Si in Al34Ga10B4N48 at +1% strain / VASP (PBEsol, Makov-Payne) / (+/−) depth: -0.142 eV / optical ionisation energy: 0.881 eV
carbon in +2%-strained Al45In3N48 / VASP (PBEsol, Makov-Payne) / (+/−) depth: 0.840 eV / correlation energy U: 1.00 eV
Al39Ga4In5N48:S / HSE (32% exact exchange) with Kumagai-Oba charge correction / (+/−) depth: 0.227 eV / optical ionisation energy: 1.29 eV
oxygen in +1.5%-strained Al10Ga36In2N48 / HSE (32% exact exchange) with Kumagai-Oba charge correction / (+/−) depth: -0.386 eV / optical ionisation energy: 0.889 eV